Simulation summary

At the HSE06 level, Bi on As's site in monoclinic As2Se3 (space group P21/c) (on the 4e site with 3 Se neighbours at a mean 2.43 Å) shows a nearest-neighbor Bi-Se distance (charge state 0) of 2.65 Å and a magnitude of the Bi displacement from its lattice site for defect charge 0 of 0.24 Å.